{"compound": "Sc13Ag13S2O24", "space_group": "R-3, #148", "system": "middle impurity pair", "method": "RS-DDH", "computed largest gap near E_F [eV]": 3.445, "computed occupied-unoccupied gap [eV]": 3.445}
{"compound": "Ti3GeN", "space_group": "Cmcm, #63", "system": "neutral native N interstitial, 30-atom cell, chemical potentials of the pure elements", "method": "MACE-MPA-0 (machine-learned potential)", "E_form [eV]": -0.6}
{"compound": "NbMoS2Se2", "space_group": "Imm2, #44", "system": "I atom occupying a S lattice site (next to 3 Nb), 25% I doping", "method": "r²SCAN+rVV10", "electronic DOS in a window of about ±0.4 eV centered on the Fermi energy [states/eV per atom]": 0.278}
{"compound": "Ba2GeO2S2 (010) surface", "space_group": "P21/m, #11", "system": "12.2 Å thin film", "method": "N12", "remark": "doubtful: it includes the strain energy of another functional's geometry", "γ_surf [J/m2]": 0.4}
{"compound": "Sb3SeS2", "space_group": "P1", "method": "PET-MAD-S 1.6 (machine-learned potential)", "remark": "doubtful: it includes the strain energy of another functional's geometry", "mixing energy relative to SbSe and SbS in the Imm2 structure [meV atom⁻¹]": 2.497}
{"compound": "Li4Ge2S3O3", "space_group": "P1, #1", "method": "SG4", "remark": "doubtful: it includes the strain energy of another functional's geometry", "mixing energy relative to Li2GeO3 and Li2GeS3 in the Imm2 structure [meV atom⁻¹]": 123.7}
{"compound": "cubic RbNiF3", "space_group": "Pm-3m, #221", "system": "Li atom occupying a Ni lattice site, substituted fraction x = 1/6", "method": "SOGGA11-X", "total spin moment m_s of the cell [Bohr magnetons]": 1, "highest spin moment of any atom [Bohr magnetons]": 1.803}
{"compound": "BaAu2GaSi (100) surface", "space_group": "P4/nmm, #129", "system": "9.1 Å thin film", "method": "hybrid DFT (HSE06)", "electron work function [eV]": 3.6}
{"compound": "Eu2SO6", "space_group": "C2/c, #15", "method": "HISS", "highest spin moment of any atom [Bohr magnetons]": 5.940}
{"compound": "AgAu3Ga4O8", "space_group": "R-3m, #166", "method": "DFT (PBEsol)", "remark": "doubtful: the gap is so narrow that the bands may be crossed or inverted", "computed bandgap [eV]": 0.1}
{"compound": "YAu", "space_group": "Cmcm", "system": "(100) surface, 9.2 Å film", "method": "hybrid DFT (HSE06)", "electronic DOS in a window of about ±0.2 eV centered on the Fermi energy [states/eV per atom]": 0.455}
{"compound": "Cs2TaI6 (111) surface", "space_group": "Fm-3m, #225", "system": "13.1 Å thin film", "method": "DFT (PBEsol)", "electronic DOS in a window of about ±0.2 eV centered on the Fermi energy [states/eV per atom]": 0.986}
{"compound": "Nb3W4", "space_group": "R-3m, #166", "method": "PET-MAD-S 1.6 (machine-learned potential)", "K_0 [GPa]": 181}
{"compound": "MgZn5S2Se4", "space_group": "Cm, #8", "system": "neutral Zn monovacancy (site 3 of 5), 24-atom cell, chemical potentials of the pure elements", "method": "DFT (PBEsol)", "remark": "doubtful", "E_form [eV]": 3.8}
{"compound": "Zr2In", "space_group": "P63/mmc, #194", "system": "neutral Zr monovacancy (14-fold site), 36-atom supercell, Zr-rich conditions", "method": "hybrid DFT (HSE06)", "remark": "doubtful: it includes the strain energy of another functional's geometry", "E_form [eV]": 1.8}
{"compound": "Y5ScSb6", "space_group": "C2/m", "system": "Te substituting for Sb (site 2 of 2), 1 in 18", "method": "BEEF-vdW", "remark": "doubtful: it includes the strain energy of another functional's geometry", "ΔE_sub [eV]": -0.7}
{"compound": "SrSnS2 (001) surface", "space_group": "P21/m, #11", "system": "11.8 Å thin film", "method": "DFT (PBEsol)", "ionization potential (IP) [eV]": 2.9}
{"compound": "V6Mo2Mn (010) surface", "space_group": "C2/m, #12", "system": "4.3 Å thin film", "method": "DFT (r2SCAN)", "mean nearest-neighbour distance [Å]": 2.450, "film thickness (nucleus to nucleus) [Å]": 2.224, "shortest interatomic distance [Å]": 2.422}
{"compound": "Au4In (100) surface", "space_group": "I4/m, #87", "system": "6.6 Å thin film", "method": "DFT (PBEsol)", "electron work function [eV]": 4.8}
{"compound": "VIrAl2 (110) surface", "space_group": "Fm-3m, #225", "system": "6.4 Å thin film", "method": "DFT (PBEsol)", "mean nearest-neighbour distance [Å]": 2.581, "film thickness (nucleus to nucleus) [Å]": 4.446, "shortest interatomic distance [Å]": 2.520}
{"compound": "CaLaAgSi3", "space_group": "Fmmm, #69", "system": "neutral La monovacancy, 24-atom cell, chemical potentials of the pure elements", "method": "hybrid DFT (HSE06)", "remark": "doubtful: it includes the strain energy of another functional's geometry", "E_form [eV]": 4.0}
{"compound": "SrMgAu2Zn2 (11-20) surface", "space_group": "P-3m1, #164", "system": "9.0 Å thin film", "method": "DFT (r2SCAN)", "γ_surf [J/m2]": 0.9}
{"compound": "TiFe4Zn", "space_group": "F-43m, #216", "system": "Ga atom occupying a Zn lattice site, substituted fraction x = 1/4", "method": "DFT (r2SCAN)", "remark": "doubtful", "lattice parameter along the a axis [Å]": 6.743, "average of the 16 shortest interatomic distances from the doping site [Å]": 2.825, "volume change per atom [%]": -0.900}
{"compound": "Ag2Cu3Al2", "space_group": "P3m1, #156", "system": "Pd atom occupying an Ag lattice site (next to 9 Ag and 3 Al), 25% Pd doping", "method": "DFT (r2SCAN)", "lattice parameter along the a axis [Å]": 2.802, "unit-cell parameter c [Å]": 29.09, "average of the 12 shortest interatomic distances from the doping site [Å]": 2.752, "volume change per atom [%]": -1.167}